Computed values

* Fm-3m Cu (100) on a P42/mnm SnO2 (100) substrate: r²SCAN+rVV10 shortest nearest-neighbor distance across the interface 1.94 Å, interfacial dipole shift -1.50 eV
* R-3c Fe2O3 (01-12) on a P3121 GeO2 (10-10) substrate: r²SCAN+rVV10 shortest nearest-neighbor distance across the interface 1.75 Å, interfacial dipole shift -0.970 eV
* Fm-3m Au(100) on F-43m AlSb(100), fit 4: r²SCAN+rVV10 shortest nearest-neighbor distance across the interface 2.44 Å, interfacial dipole shift -0.110 eV
* P4/mmm FePd(001) on R-3c LaAlO3(01-12), fit 3: r²SCAN+rVV10 shortest nearest-neighbor distance across the interface 2.03 Å
* Pm-3m Ti3AlN(100) on Pm-3m BaSnO3(100): r²SCAN+rVV10 shortest nearest-neighbor distance across the interface 2.10 Å, interfacial dipole shift 0.219 eV
* Pm-3m ScAl3 (110) on a P42/mnm GeO2 (110) substrate, coincidence cell 2: r²SCAN+rVV10 shortest nearest-neighbor distance across the interface 1.81 Å, interfacial dipole shift -2.25 eV
* P-3m1 TiSe2 (0001) on a F-43m ZnS (110) substrate: r²SCAN+rVV10 shortest nearest-neighbor distance across the interface 3.45 Å, interfacial dipole shift 0.0258 eV
* Fm-3m Al (100) on a Fm-3m BaTe (100) substrate: r²SCAN+rVV10 shortest nearest-neighbor distance across the interface 2.97 Å, interfacial dipole shift 1.01 eV
* Fm-3m NbC (100) on a Fm-3m SrO (100) substrate: r²SCAN+rVV10 shortest nearest-neighbor distance across the interface 2.03 Å, interfacial dipole shift 2.09 eV
* P63/mmc Co(0001) on P42/nmc HfO2(101): r²SCAN+rVV10 shortest nearest-neighbor distance across the interface 2.02 Å, interfacial dipole shift 0.575 eV
* Fm-3m AcH2 (111) on a P63mc BeO (11-20) substrate: r²SCAN+rVV10 shortest nearest-neighbor distance across the interface 1.46 Å, interfacial dipole shift -0.506 eV
* P-6m2 WC (10-11) on a P-3m1 MgO2H2 (0001) substrate: r²SCAN+rVV10 shortest nearest-neighbor distance across the interface 1.97 Å, interfacial dipole shift 3.43 eV